Within r2SCAN+rVV10, double perovskite Cl6Cs2LiLu is found to have a nearest-neighbour Lu–Cl distance of 2.57 Å, a nearest-neighbour Li–Cl distance of 2.58 Å and a nearest-neighbour Cs–Cl distance of 3.64 Å. Within r2SCAN+U, F6MoNaTl2 [Fm-3m] is found to have a nearest-neighbour Mo–F distance of 2.06 Å, a nearest-neighbour Na–F distance of 2.24 Å and a nearest-neighbour Tl–F distance of 3.05 Å.